Computed values

| Compound | Symmetry | Functional | Result |
|---|---|---|---|
| Al3Cu | Pm-3m, cubic | GGA-PBEsol | density of states within about 0.2 eV of the Fermi level 0.368 states/eV per atom; mean Fermi velocity 12.18 10⁵ m/s |
| CoFe3PtNi | Pm | LAK | density of states within about 0.2 eV of the Fermi level 0.501 states/eV per atom; spin polarisation near the Fermi level -57.29 %; largest spin moment on one atom 3.033 μB |